GaZr2S4 in P2/m | SG4 | volume: 23 Å³/atom
Lu2Sc2InN5 in R3m | r2SCAN+D3(BJ) | formation energy: -1.7 eV/atom